According to optB88-vdW//rev-vdW-DF2, MoO(OH)Br2* dissociation into MoOBr2* and OH* on Mo(321) (remark: the same calculation in rev-vdW-DF2 missed its lab check; further bonds break past the saddle) has a transition-state energy relative to the adsorbed reactant of 0.29 eV.
At the r2SCAN+rVV10//rev-vdW-DF2 level, C2H5* dissociation into CH3* and CH2* on Ru(10-11) (remark: the same calculation in rev-vdW-DF2 missed its lab check) shows a transition-state energy relative to the adsorbed reactant of 0.98 eV.